| crystal | symmetry | theory | result |
|---|---|---|---|
| Li2TaNb5O16 | P1 | MACE-MPA-0 (machine-learned potential) | Γ-point frequency of the computational cell's topmost phonon branch 848.9 cm⁻¹; ΔE_mix vs. C2/c LiTa3O8 and C2/c LiNb3O8 0.542 meV/atom |
| Ag2Sb2Se3S3 | Cm, no. 8 | MACE-MPA-0 (machine-learned potential) | Γ-point frequency of the computational cell's topmost phonon branch 318.2 cm⁻¹ |
| SrZnTeO5 | C2/c, no. 15 | SevenNet-0 (machine-learned potential) | Γ-point frequency of the computational cell's topmost phonon branch 731.9 cm⁻¹ |
| CsLiSnBr2Cl4 | C2 | r²SCAN | Γ-point frequency of the computational cell's topmost phonon branch 310.1 cm⁻¹; ΔE_mix vs. P312 CsLiSnCl6 and P312 CsLiSnBr6 -2.191 meV/atom |
| Pb3SnSe4 | C2/m, no. 12 | LDA | Γ-point frequency of the computational cell's topmost phonon branch 146.9 cm⁻¹ |
| stannite copper cadmium tin sulfide | I-42m, no. 121 | r²SCAN | Γ-point frequency of the computational cell's topmost phonon branch 345.8 cm⁻¹ |
| Hg2Zn2Se3S | C2, no. 5 | HSE06 | Γ-point frequency of the computational cell's topmost phonon branch 293.0 cm⁻¹; ΔE_mix vs. I-42d HgZnS2 and I-42d HgZnSe2 3.485 meV/atom |
| InAlGa2P3As | Pm, no. 6 | HSE06 | Γ-point frequency of the computational cell's topmost phonon branch 432.4 cm⁻¹; ΔE_mix vs. Amm2 InGa3P3As and Amm2 InAl3P3As -0.603 meV/atom |
| CaAs2N4 | Cc | r²SCAN | Γ-point frequency of the computational cell's topmost phonon branch 1002 cm⁻¹ |
| InGaTe3 | Cmc21, no. 36 | MACE-MPA-0+D3(BJ) (machine-learned potential) | Γ-point frequency of the computational cell's topmost phonon branch 208.9 cm⁻¹ |
| Cd3SeTe2 | I-4m2 | r²SCAN | Γ-point frequency of the computational cell's topmost phonon branch 166.8 cm⁻¹ |
| Ti3Ni2In | P4/mmm, no. 123 | PET-OMat-S (machine-learned potential) | Γ-point frequency of the computational cell's topmost phonon branch 291.0 cm⁻¹ |